Simulation summary

Formula & Symmetry & Case & Theory & Remark & Ta 4f core-level shift with respect to Ta_Zr in the +1 charge state [eV] \\
\hline
monoclinic ZrO2 & P21/c & Hf on Zr's site next to Ta on Zr's site, charge +1, atom: Ta with 7 O at 1.94 to 2.22 Å, part of the defect & HSE06 ΔSCF on r2SCAN geometries & such values missed their lab check, which had only other elements; the frozen core may make Ta's shifts 10 to 20% too large & -0.01 \\